Computed values

r2SCAN meta-GGA run on Ca6Cu2Au (P-31m) finished: energy of formation = -0.18 eV per atom
HSE06 hybrid DFT run on monoclinic IrTaO4 (C2/m) finished: energy of formation = -1.89 eV per atom
mBEEF run on HfGe2BiO8 (I-4m2) (remark: doubtful: it includes the strain energy of another functional's geometry) finished: energy of formation = -2.11 eV per atom
r2SCAN+D3(BJ) run on ZrSnS4 (Pmc21) finished: energy of formation = -1.17 eV per atom